We ran phonons alone in PBEsol, at 300 K on SnZnK7Rb [P3m1, no. 156] and found that its electron mean free path λ (300 K) is 26.6 nm.